| Formula | Case | Method | Remark | Conduction band minimum below the vacuum level [eV] |
|---|---|---|---|---|
| BiSnSbTe$_4$ | 2D form | r²SCAN | doubtful | 4.26 |